Computed values

| Compound | Symmetry | Case | Theory | Remark | E_surf [J m-2] |
|---|---|---|---|---|---|
| tetragonal MnNi2 | I41/amd | (001) facet, thickness t = 5.4 Å | r2SCAN meta-GGA | doubtful: it includes the strain energy of another functional's geometry | 2.12 |
| monoclinic ScCuSe2 | C2/m | (100) facet, thickness t = 12.5 Å | HSE06 hybrid DFT | - | 0.26 |
| monoclinic Mg2HfO4 | C2/m | (100) facet, thickness t = 10.6 Å | HISS+SOC | doubtful: it includes the strain energy of another functional's geometry | 0.78 |
| tetragonal ScTa2Ga4 | I4/mmm | (101) facet, thickness t = 8.4 Å | r2SCAN-L | doubtful: it includes the strain energy of another functional's geometry | 1.51 |